Simulation summary

| Formula | System | Method | Remark | Core-level O 1s binding energy (from the vacuum level of the adsorbate-free surface, calibrated to one measured line) [eV] | Core-level O 1s binding-energy shift (relative to the substrate's own line) [eV] |
|---|---|---|---|---|---|
| α-cristobalite SiO2(101) with 4.9 single silanols per nm² | surface O atom (bonded to H and Si, and to Ga of the adsorbate; donating an H bond to O; 0.1 Å below the adsorbate-free surface's top heavy atom) beside intact adsorbed GaBr3, coverage 0.61 per nm² | HSE06 ΔSCF on r2SCAN+rVV10 geometries | its lab check passed, but had no case like this | 539.50 | 1.55 |
| bare m-HfO2(-111) surface | surface O atom (bonded to 2 Hf, and to C of the adsorbate; 0.1 Å above the adsorbate-free surface's top heavy atom) beside intact adsorbed hexafluorobutadiene, at a coverage of 0.76/nm² | PBEsol ΔSCF on r2SCAN+rVV10 geometries | its lab check passed, but had no case like this; at best metastable, as a reacted form is lower | 537.59 | 1.94 |